Calculations on the (101) facet of Ti4Ge3Sb5 (space group No. 111) with r2SCAN yield a surface energy of 0.99 J/m2.
With r2SCAN, we obtain for the (10-1) facet of Co2PtGe4As2 (space group No. 14) a surface energy of 1.26 J/m2.
With r2SCAN, we obtain for the (100) facet of Cs2BaSrH6 (space group No. 14) a surface energy of 0.34 J/m2.
With r2SCAN, we obtain for the (321) facet of YCu3V4O12 (space group No. 204) a surface energy of 1.21 J/m2.
Calculations on the (101) facet of FeGeSi30 (space group No. 1) (non-spin-polarized) with r2SCAN (remark: may be polar) yield a surface energy of 1.49 J/m2.
With r2SCAN, we obtain for the (210) facet of BaCuGa (space group No. 198) a surface energy of 0.82 J/m2.
With r2SCAN, we obtain for the (221) facet of Zr8O3N2 (space group No. 12) a surface energy of 1.80 J/m2.
Calculations on the (112) facet of TiCoZn2 (space group No. 139) with r2SCAN (remark: perhaps lowered by a distortion) yield a surface energy of 1.83 J/m2.
With r2SCAN+rVV10, we obtain for the (211) surface of TlInSe2 (space group I-42d) a surface energy of 0.46 J/m2.
With r2SCAN, we obtain for the (01-12) facet of Ba2AlNbO6 (space group No. 166) a surface energy of 1.01 J/m2.
With r2SCAN+rVV10, we obtain for the (100) surface of Co2GeSe (space group Pmc21) a surface energy of 1.36 J/m2.
Calculations on the (101) facet of Li3VSe4 (space group No. 121) with r2SCAN yield a surface energy of 0.18 J/m2.
With r2SCAN, we obtain for the (001) facet of BaW24Al4Ge2B24 (space group No. 111) a surface energy of 0.61 J/m2.
Calculations on the (011) facet of KY2CuS4 (space group No. 63) with r2SCAN yield a surface energy of 0.66 J/m2.
With r2SCAN, we obtain for the (001) facet of La3GaN (space group No. 74) (remark: perhaps lowered by a distortion) a surface energy of 0.91 J/m2.
With r2SCAN, we obtain for the (20-21) surface of OsIr3 (space group P63/mmc) a surface energy of 2.80 J/m2.
Calculations on the (0001) facet of Hf3Cd4B4 (space group No. 164) with r2SCAN yield a surface energy of 0.68 J/m2.
With r2SCAN, we obtain for the (110) facet of AgReO3 (space group No. 201) (remark: perhaps lowered by a distortion) a surface energy of 0.68 J/m2.
Calculations on the (41-50) surface of (CO2)(TeF6) (space group R-3) with r2SCAN+rVV10 (remark: perhaps lowered by a distortion) yield a surface energy of 0.08 J/m2.
With r2SCAN, we obtain for the (101) facet of CaSc2S4 (space group No. 62) a surface energy of 0.78 J/m2.
Calculations on the (001) surface of Nb12Si11B (space group Amm2) with r2SCAN yield a surface energy of 1.79 J/m2.
Calculations on the (01-11) surface of Ho2ScHfRe4Os4 (space group P3m1) with r2SCAN yield a surface energy of 2.69 J/m2.
Calculations on the (100) facet of MgCd2MnTe4 (space group No. 82) with r2SCAN yield a surface energy of 0.62 J/m2.
With r2SCAN+rVV10, we obtain for the (107) surface of MgAlTe2I (space group I-42d) a surface energy of 0.45 J/m2.
With r2SCAN, we obtain for the (110) facet of inverse spinel NiFe2O4 (space group No. 74) a surface energy of 1.45 J/m2.
With r2SCAN, we obtain for the (301) facet of CaHfO3 (space group No. 204) (remark: perhaps lowered by a distortion) a surface energy of 1.43 J/m2.
With r2SCAN, we obtain for the (2-10) facet of CaSi2B2O8 (space group No. 2) a surface energy of 0.80 J/m2.
Calculations on the (11-1) facet of Ti5Ru10Sn2Si3 (space group No. 12) with r2SCAN+rVV10 yield a surface energy of 2.96 J/m2.
Calculations on the (001) surface of Mg2Zr3N5 (space group I4/mmm) with r2SCAN yield a surface energy of 1.10 J/m2.
With r2SCAN+rVV10, we obtain for the (001) facet of Y3Ge4Br (space group No. 59) a surface energy of 0.27 J/m2.
With r2SCAN, we obtain for the (0001) facet of Hf3SnC2Sb (space group No. 160) a surface energy of 0.07 J/m2.
Calculations on the (001) facet of Nb3Co3CuInSn2 (space group No. 44) (non-spin-polarized) with r2SCAN (remark: may be polar) yield a surface energy of 2.24 J/m2.